Calculated properties

C6 Ge1 Si5 (P3m1), under 4 GPa pressure; PBE; volume 10.6 A^3/atom
Br2 Cu1 Li1, 2D slab; HSE06+D3(BJ); electron affinity χ 2.71 eV
MgCdPI (P3m1), -0.5% biaxial strain in the (0001) plane; PET-OMAD-S+D3(BJ) (machine-learned potential) (remark: without LO-TO splitting); highest phonon wavenumber at q = 0 (without LO–TO splitting) 399 cm⁻¹
shandite Ni3Sn2S2, (11-20) plane strained biaxially by +3%, remaining dimensions unchanged; r2SCAN; mean density of states in a window of roughly ±0.2 eV centred on E_F 0.481 states/eV per atom
Hf1 O2 (Pca2_1); PW91 (remark: doubtful: it includes the strain energy of another functional's geometry); heat of formation -3.62 eV/atom [experiment: Hf1 O2 (monoclinic, P21/c): formation enthalpy = -1144.7 kJ/mol (298 K)]
Se1 Sn1 Te1 (P3m1), in the PtSeTe lattice; rev-vdW-DF2; ⟨d_NN⟩ 2.761 Å; ⟨d⟩ from the Sn site to its 6 NNs 2.780 Å
BiSbSe3 (R3m); r²SCAN+D4; harmonic mean of the directional hole effective masses 0.288 m0
WMoSe3Te, sheet, +0.75% uniaxial strain along a shortest lattice vector; PBEsol (remark: doubtful); electron affinity χ 3.99 eV